Computed values

pseudomorphic Ni/Pt(111) by rev-vdW-DF2 (remark: the same calculation in r2SCAN+rVV10 missed its lab check on wetting; the program warned about an electronic state) => binding energy per atom of the first monolayer against free atoms (positive if bound) 4.57 eV
third transition state for cleavage of the Si–O bond in the SiO2 cluster model Si(OH)3-OSi(OH)3 by OH⁻ in aqueous solution, 6 further explicit waters, etchant at 1 mol/L, associative path; at this point: Si-O breaks by B3LYP-D4/C-PCM => Si-O distance (bond to the leaving group) 2.278 Å, magnitude of the imaginary frequency 182 cm-1
amorphous In-Ga-Zn oxide (In:Ga:Zn = 1:3:6), In atom (neighbours O at 2.06, 2.10, 2.11, 2.27 and 2.27 Å; nearest metal Zn at 3.03 Å; 2.48 Å from the defect) at an O vacancy (charge +1; the missing O was bonded to 3 In and 1 Zn; nearest metals In at 2.3 Å, Zn at 2.5 Å, In at 2.5 Å, In at 2.6 Å and In at 3.0 Å) by HSE06 on r2SCAN geometries (remark: a learned potential made the glass; it may ionize in a larger cell; this form is never the stable one in HSE06) => net s spin on the atom (in its PAW sphere) 0.004 electrons, net p spin on the atom (in its PAW sphere) 0.000 electrons, net d spin on the atom (in its PAW sphere) 0.000 electrons
gas-phase dissociative ionization e⁻ + PH2(tBu) → PH(tBu) + H⁺ + 2 e⁻ by PBE0-D3(BJ)//ωB97X-D3(BJ) (remark: not checked against measurements) => thermochemical threshold energy at 0 K 16.95 eV
Mg/O co-substituted wurtzite Al0.67Sc0.33N (8.33% of cation sites Mg, 8.33% of anion sites O), relaxed lattice parameters and positions (zero stress), one Al28Sc16Mg4N44O4 SQS, no configurational averaging by hybrid DFT (HSE06) (remark: the same calculation in r2SCAN+rVV10 missed its lab check) => optical permittivity perpendicular to c 4.62, optical permittivity along c 4.82
BO* → B* + O* on Al-terminated γ-TiAl(110) by r2SCAN+rVV10//rev-vdW-DF2 (remark: not checked against measurements; the slab's lower magnetic state isn't used) => reaction energy (each species adsorbed separately) -0.34 eV
otherwise H-covered Si(001)-(2×1) with SB steps (rebonded), reaction GeH3C4H9(g) → GeH2C4H9* + H* (dissociative adsorption) at two neighbouring rebonded atoms at a step's foot (bare Si and bare Si), 4.73 nm² slab cell by r2SCAN+rVV10 => length of the new Ge-Si bond in the product 2.39 Å, length of the new H-Si bond in the product 1.49 Å
a free-standing (101) film of 8 cation layers cut from polar orthorhombic (Pca21) HfO2, polar axis c, at -1.5% biaxial strain, with 1 × (OH⁻ added on the positive face and H⁺ added on the negative face) per 35 Å² cell by PBEsol on r2SCAN+rVV10 geometries (remark: not checked against measurements; rough, as the bare film leaves this phase) => energy change from the bare film (per pair of charges put on the faces, taking up H2O, negative if favorable) -3.205 eV
m-phase ZrO2(010) film between TiN(001) contacts with 5.5 added oxygen atoms per square nanometer, Zr atom (bonded to 6 O at 2.00 to 2.46 Å and 1 Cl at 2.47 Å; bonded to the added Cl; 3.4 Å into the monoclinic ZrO2(010) from the electrode's outer plane) at Cl on O's site (2.1 Å into the monoclinic ZrO2(010) from the electrode's outer plane) in a stack by r2SCAN ΔSCF (remark: atoms' shifts narrowly missed their lab check; one small model of the interface; without the defect, a final state screened by an electron from the metal, up to 1 eV under the poorly screened one; a final state screened by an electron from the metal, up to 1 eV under the poorly screened one) => core-level Zr 3d binding-energy shift (relative to the same atom without the defect) -0.07 eV
dissociative ionization of gaseous NbOF2 into NbF2 + O⁺ + 2 e⁻ by electron impact by ωB97M-V//ωB97X-D3(BJ) (remark: not checked against measurements) => thermochemical threshold energy at 0 K 20.92 eV
theta-Al2O3, oxygen–aluminum divacancy (V_O–V_Al), lowest formation energy configuration for each q by DD-r2SCAN (remark: not checked against measurements) => transition level above valence band (0/-1) 2.94 eV, pressure coefficient of the transition level's height above the valence band (0/-1) 5 meV/GPa, pressure coefficient of the transition level's depth below the conduction band (0/-1) 41 meV/GPa
Lu2Au (Pnma, No. 62), geometry optimized at the r²SCAN level, axis convention b < a < c by r2SCAN + Boltzmann transport with a constant relaxation time (remark: this method missed its lab check on Hall coefficients for a constant mean free path; the mean Hall coefficient's sign depends on the scattering that is assumed) => ordinary weak-field Hall coefficient at 295 K (negative if electron-like) (field along a) 10.9 ×10⁻¹⁰ m³/C, ordinary weak-field Hall coefficient at 295 K (negative if electron-like) (field along b) -20.7 ×10⁻¹⁰ m³/C, ordinary weak-field Hall coefficient at 295 K (negative if electron-like) (field along c) 8.80 ×10⁻¹⁰ m³/C, ordinary weak-field Hall coefficient at 295 K (negative if electron-like) (averaged over directions) -0.336 ×10⁻¹⁰ m³/C
Sn at the Mo/TiN coincidence phase boundary, (110) plane of Mo against the Ti-terminated (111) plane of TiN, one solute atom per 0.98 nm², with TiN strained 0.2% and -2.7% to fit a 14:13 surface-cell match at 0.8° rotation by DFT (PBEsol) (remark: the same calculation in r2SCAN missed its lab check; an idealized interface, with no sites tried inside the TiN) => Rice-Wang change in the work of separation per solute atom (negative if embrittling) (solute on the Mo fracture surface) -1.60 eV
(100) surface of HfF4 with one extra HfF4 unit, reaction Hf* + 4 F* + 2 SiCl4(g) → HfF2Cl2(g) + 2 SiFCl3(g) at the added Hf atom (originally bonded to 6 F), lateral cell area of 1.52 nm² by ωB97M-V//r2SCAN+rVV10 (remark: r2SCAN+rVV10 missed its lab check on which materials etch) => overall reaction energy per atom removed 1.48 eV
α-cristobalite SiO2(101) (4.9 single silanols/nm²), ordered monolayer of the silanetriol C11H26O4Si (O-H* + R-Si(OH)3 → O-Si(OH)2R* + H2O, R = 11-hydroxyundecyl), 4.9 molecules per square nanometre, with 2 in the computational cell by r2SCAN+rVV10 on rev-vdW-DF2 geometries (remark: not checked against measurements; the silanes aren't cross-linked) => reaction energy per molecule (from the uncoated surface and the gas, negative if favourable) -1.72 eV
low-density amorphous InGaZnO4 (4.75 g/cm³), O atom (bonded to 1 In and 2 Ga at 1.86 to 2.14 Å), melt-quench model no. 4, without defects by DFT (r2SCAN) (remark: such values missed their lab check; a learned potential made the glass) => quadrupole coupling C_Q of ¹⁷O 5.80 MHz, field-gradient asymmetry η 0.52
bare Ru(0001) surface, reaction Hf(NEtMe)4 → Hf(NEtMe)3* + NEtMe* (Hf(NEtMe)4 = tetrakis(ethylmethylamido)hafnium) at a full inhibitor layer of butanethiol (bound by BuSH → C4H9S* + ½ H2; 5.7 per nm²), less one molecule per cell,, lateral cell area 1.57 nm², under 10 Pa of gas by transition-state theory on r2SCAN+rVV10 (remark: not checked against measurements; from a constrained structure, not a true saddle; the final products' energy is unknown; with estimated vibrations) => log10 of the net rate per site in s⁻¹, ignoring competing reactions (150 °C) -60.8, log10 of the net rate per site in s⁻¹, ignoring competing reactions (250 °C) -50.5, log10 of the net rate per site in s⁻¹, ignoring competing reactions (350 °C) -43.5
B2 ScAl, r2SCAN lattice parameters and atomic positions by LAK + Boltzmann transport with a constant mean free path (remark: the same calculation in r2SCAN missed its lab check) => apparent carrier density from the size of the mean Hall coefficient at 295 K 10.5 ×10²² cm⁻³, Hall mobility at 295 K per nm of mean free path 0.295 cm²/(V s)
amorphous In-Ga-Zn oxide (In:Ga:Zn = 5:1:3), O atom (bonded to 4 In; 2.36 Å from the defect) at an O vacancy (charge +2; the missing O was bonded to 4 In; nearest metals In at 2.1 Å, In at 2.4 Å, In at 2.5 Å, In at 2.6 Å and Zn at 3.7 Å) by DFT (r2SCAN) (remark: such values missed their lab check; a learned potential made the glass) => quadrupole coupling C_Q of ¹⁷O 2.48 MHz, field-gradient asymmetry η 0.55
aqueous cleavage of the Si-O bond of Si(OH)3-OAs(OH)2 (a cluster model of arsenic-doped oxide) by water (helped by H3PO4), 1 M etchant, 3 more waters treated explicitly, associative channel by LC-ωPBE-D3(BJ)/SMD//B3LYP-D4 (remark: this method missed its lab check; in ωB97M-V/SMD it lies below a neighboring minimum, so is no barrier from that side) => Gibbs energy of the first transition state relative to the separated reactants (Si-O forms, 25 °C) 55.7 kJ/mol
vacant N site near the interface of SiO2 on Si3N4, 3-coordinated site (all Si) in amorphous Si3N4, 4.6 Å away from interface 1 by DFT (r2SCAN) (remark: one site in one model; not converged with the cell's size; the same calculation in HSE06 missed its lab check) => effective correlation energy U (charge 0) 0.60 eV, effective correlation energy U (charge -2) 0.59 eV
shorted FeCAP made of (001)-oriented Pca21 Hf0.5Zr0.5O2 and Mo(110) electrodes, 8 cation planes thick, ordered alloy, bcc Mo strained to fit the film, abrupt single-domain model, polarization counted from cubic fluorite, with Ta in place of all the outermost cations and 1/2 O added for each outermost cation at its top interface, at the top electrode by r2SCAN+rVV10 (remark: this method missed its lab check; includes any change in the interface's bonding) => change in the electron barrier on polarization switching (pointing away from the electrode minus toward it) 0.79 eV, change in the electron barrier on polarization switching (pointing away from the electrode minus toward it, scaled to a thick film) 0.87 eV, effective screening length 0.071 Å
gas-phase reaction CoCp(CO) + SiF(OH)(OSiH3)2 → CoH(OSiF(OSiH3)2)Cp(CO), second reactant: a molecular model of a silanol beside a fluoride; surface modeled: silica by ωB97X-D3(BJ) => activation entropy at 298 K and 1 bar (from separated reactants, singlet path) -234.0 J/(mol K), zero-point contribution to the activation enthalpy (from separated reactants, singlet path) -1.0 kJ/mol
RhAl (Pm-3m), free-standing 1.94 nm thick (100) film, 13 atomic layers, both faces Al-terminated by DFT (r2SCAN) (remark: magnetic here, unlike the bulk, perhaps spuriously) => largest atomic magnetic moment 0.28 μB, lowest atomic magnetic moment (negative if opposed to the largest) 0.00 μB, net sum of the atomic magnetic moments (per 13-atom cell) 0.96 μB
fcc Cu(110) capped with a thin melt-quenched TaN layer, overlayer of 44 atoms/nm², configurational average (n = 2), 108 Å² surface supercell by DFT (r2SCAN) (remark: a learned potential made the layer) => mean Cu-N bond length between added atoms and the substrate 2.17 Å, mean Cu-Ta bond length between added atoms and the substrate 2.87 Å
gaseous InMe2I, name: iododimethylindium by binary-encounter-Bethe (BEB) theory on Hartree-Fock orbitals with an ωB97M-V threshold (remark: not checked against measurements) => peak total electron-impact ionization cross section 15.3 Å², electron energy at the peak of the ionization cross section 65 eV
the aqueous cleavage of the Zr-N bond of ZrF3-NHZr(OH)3 (a cluster model of the oxidised surface of a nitride of Zr) by H2O2 (keeping its O-O bond), 3 further explicit waters, etchant at 1 mol/L, an alternative to the lowest path found, a path on which the metal first binds the new group by LC-ωPBE-D3(BJ)/SMD//B3LYP-D4 (remark: this method missed its lab check; the metal has fewer neighbors than in many solids, so may react far more easily than its film; the metal may hold too few waters; ωB97M-V's barriers on metals are below measured ones; forms with a further bridge, which can be much lower, were left out) => Gibbs energy barrier at 25 °C (largest rise from the reactants or any minimum reached first) 60.0 kJ/mol
clean Si(001)-2×1 with a single C atom at the nearest non-bonded equivalent surface site, reaction SiH3CH3(g) → SiH2CH3* + H* (dissociative adsorption) at the two atoms of one dimer (bare Si and bare Si), 2.36 nm² slab cell by transition-state theory on rev-vdW-DF2//r2SCAN+rVV10 (remark: r2SCAN+rVV10 missed its lab check on barriers) => log10 of the rate constant of crossing the barrier in s⁻¹ (from the adsorbed state, 800 °C) 10.8, log10 of the rate constant of crossing the barrier in s⁻¹ (from the adsorbed state, 1000 °C) 11.0
splitting of CHCHCHCCH* into CHCHCHC* and CH* on the (010) face of NiSi terminated by nickel and silicon (b the shortest axis, c the longest) by harmonic transition-state theory on rev-vdW-DF2 (remark: this method missed its lab check on barriers; the surface itself rearranges) => log10 of the forward rate constant in s⁻¹ (200 °C) -0.9, log10 of the forward rate constant in s⁻¹ (300 °C) 1.4, log10 of the forward rate constant in s⁻¹ (400 °C) 3.1, log10 of the backward rate constant in s⁻¹ (300 °C, per site at unit coverages) -2.5
layered hexagonal (held flat) AlN with compensating vacancies on 2.08% of the cation sites and compensating vacancies on 2.08% of the N sites, stress-free, Al47N47 cell by DFT (PBEsol) => lattice constant a 3.310 Å, lattice constant c 4.141 Å
aqueous cleavage of the Si-O bond of Si(CH(CH3)2)(OH)2-OSiH3 (a cluster model of a low-k film or a silane's monolayer) by water, +3 explicit H2O, pure H2O, associative by ωB97M-V/SMD//B3LYP-D4 (remark: this method missed its lab check) => gas-phase electronic part of the Gibbs energy barrier at 25 °C 29.9 kJ/mol, continuum solvation part of the Gibbs energy barrier at 25 °C 12.6 kJ/mol, zero-point part of the Gibbs energy barrier at 25 °C 15.9 kJ/mol, thermal enthalpy part of the Gibbs energy barrier at 25 °C -7.0 kJ/mol, entropic (-TΔS) part of the Gibbs energy barrier at 25 °C 60.8 kJ/mol
bulk LaF3 crystal (P-3c1), etch reaction LaF3(s) + CH3OH(g) → LaF2(OCH3)(g) + HF(g) by ωB97M-V//r2SCAN+rVV10 (remark: only r2SCAN+rVV10 has a lab check's verdict) => overall reaction energy per atom removed 5.37 eV